Calculated properties

monoclinic S5 Se3 Zr4 (Cm, monoclinic), lattice fixed to that of Nb4Se3S5 by HSE06+D3(BJ) → calculated E_gap 0.00 eV